Simulation summary

orthorhombic SrCr2O4(0 1 0) surface (#59) by DFT-r2SCAN (remark: may be polar) → γ_surf 1.39 J/m^2
rhombohedral Fe7Pt6(01-18) surface (#166) by DFT-r2SCAN → γ_surf 2.01 J/m^2
orthorhombic V3Cr2B6(1 1 1) surface (#65), spin polarization neglected by DFT-PBEsol → γ_surf 3.29 J/m^2
triclinic LiGaMo2O8(1 1 -1) surface (#2) by DFT-r2SCAN → γ_surf 0.37 J/m^2
gamma-Si3N4 (Fd-3m), (311) surface by DFT-r2SCAN → γ_surf 2.96 J/m^2 [experiment: Si3N4 (phase not stated): mean surface energy 1.8 J/m² (clean powder)]
orthorhombic ZnGaAlO4(1 1 0) surface (#74) by DFT-r2SCAN → γ_surf 1.50 J/m^2
triclinic Ba3Ge2B6O16(0 1 0) surface (#2) by DFT-r2SCAN → γ_surf 0.74 J/m^2
Fe6CoGe (R-3m), (01-15) surface by DFT-r2SCAN → γ_surf 2.27 J/m^2
Ga2AlN3 (Imm2), (010) surface by r2SCAN+rVV10 → γ_surf 2.26 J/m^2
hexagonal Lu2NS(10-10) surface (#194) by DFT-r2SCAN → γ_surf 1.30 J/m^2
cubic Nb13In3(2 1 1) surface (#202) by DFT-r2SCAN → γ_surf 2.17 J/m^2
orthorhombic Li2NiF4(0 0 1) surface (#74) by r2SCAN+U → γ_surf 0.65 J/m^2
monoclinic MnSbSe2Cl(1 0 -1) surface (#12) by DFT-r2SCAN → γ_surf 0.18 J/m^2
hexagonal Hf2TaMn3(11-22) surface (#194) by DFT-r2SCAN → γ_surf 2.21 J/m^2
Hg2ZnS3 (Imm2), (100) surface by r2SCAN+rVV10 → γ_surf 0.43 J/m^2
Y2Os3B5 (C2), (100) surface by DFT-r2SCAN → γ_surf 1.84 J/m^2